Computed values

crystal & symmetry & theory & result \\
\hline
PbTeO3 & P21/c & rev-vdW-DF2 & energy of exfoliation 22.6 meV Å⁻² \\
Ge3As2S3 & Pmn21 & r2SCAN+rVV10 & magnetization M 0.00 μB/atom \\
ordered BiI0.5Br0.5 & C2/m & r2SCAN+D3 & magnetization M 0.00 μB/atom \\
Na9Li16Lu6Ir5 & Pmm2 & DFT-r2SCAN & E_f -0.28 eV per atom \\